First-principles data

When PtAu₅ [#65] is calculated with r2SCAN meta-GGA, the volume is 17.1 Å³ per atom.